Computed values

Formula, System, Method, Remark, "Standard deviation of the vertical -2 → -1 trap level above the valence band edge, taken over sites [eV]"
a-SiN1.333, vanadium at the silicon position, HSE06, this method missed its lab check in oxides; a learned potential made the glass; only 2 of 6 sites gave a value, 0.25